First-principles data

Calculations on a neutral Ir-site vacancy (site 2 of 3) in orthorhombic MoIr₂Co [Amm2] (supercell size: 32 atoms) with HSE12s yield a N(E) within ~0.4 eV of EF of 0.472 states/eV per atom, a spin polarization around the Fermi energy of 4.99 % and a highest spin moment of any atom of 2.402 μ_B.
Calculations on a neutral Sc-on-Ge antisite defect in hexagonal Sc₄InGeC₂ [P6̄m2] (supercell size: 32 atoms) with LDA yield a N(E) within ~0.4 eV of EF of 0.559 states/eV per atom.
With r²SCAN, we obtain for a Pd atom occupying an Ir lattice site in L12 NbIr₃ (sublattice concentration 1/24) a N(E) within ~0.4 eV of EF of 0.385 states/eV per atom.
With vdW-DF3-opt2, we obtain for a neutral Au-site vacancy in trigonal Pd₇Au₂ [P3̄1m] (supercell size: 27 atoms) a N(E) within ~0.4 eV of EF of 1.521 states/eV per atom.
Calculations on a neutral Y vacancy in YTa2N4 [Cmcm] (42-atom cell) with r2SCAN+SOC yield a N(E) within ~0.4 eV of EF of 0.082 states/eV per atom.
Calculations on Ta3Nb2Au [Cmmm] with r2SCAN+SOC yield a N(E) within ~0.4 eV of EF of 0.826 states/eV per atom and an alloy formation enthalpy from the Cmmm parent compounds Nb₅Au and Ta₅Au of -16.11 meV atom⁻¹.
Calculations on a Hf atom occupying a vanadium lattice site in cubic VIr₃ [Pm3̄m] (sublattice concentration 1/8) with HISS yield a N(E) within ~0.4 eV of EF of 0.282 states/eV per atom.
Calculations on a neutral S vacancy (4-fold site) in Fe2TlS3 [Cmcm] (24-atom cell) with PBEsol (remark: doubtful) yield a N(E) within ~0.4 eV of EF of 0.536 states/eV per atom, a spin polarization around the Fermi energy of -0.37 % and a highest spin moment of any atom of 1.839 μ_B.
Calculations on a neutral Sc-on-Ti antisite defect in monoclinic ScCoTiSi₂ [C2/m] (supercell size: 30 atoms) with r²SCAN yield a N(E) within ~0.4 eV of EF of 0.589 states/eV per atom.
With PBEsol, we obtain for a neutral Mg-site vacancy (site 3 of 5) in hexagonal Mg₁₅Mn [P6̄m2] (supercell size: 48 atoms) a N(E) within ~0.4 eV of EF of 0.460 states/eV per atom, a spin polarization around the Fermi energy of -19.18 %, a net μ_spin per cell of 11.38 μ_B and a highest spin moment of any atom of 3.901 μ_B.
Calculations on tetragonal Re₈CrFeSi₆ [I4̄2m] with revTPSS yield a N(E) within ~0.4 eV of EF of 0.694 states/eV per atom, a spin polarization around the Fermi energy of -0.82 % and a highest spin moment of any atom of 1.798 μ_B.
With r2SCAN+rVV10, we obtain for a Sb atom occupying a S lattice site (site 6 of 8) in monoclinic Mo₂VReS₈ [Cm] (sublattice concentration 1/16) a N(E) within ~0.4 eV of EF of 0.262 states/eV per atom.